Computed values

Q: What does PBE give for MgGeV2O8 [Amm2, No. 38]?
A: The theoretical bandgap is 0.8 eV.

Task: estimate the PBEsol result for ordered Hf0.5Zr0.25Ti0.25O2 [Pm, No. 6] (+1.5% biaxial strain in the (010) plane).
Answer: a-axis length 5.403 Å, b lattice parameter 3.358 Å, unit-cell edge length c 7.685 Å, D_calc 7.677 g/cm^3, mean nearest-neighbour distance 2.026 Å and shortest Ti–neighbor distance in the first coordination shell 1.941 Å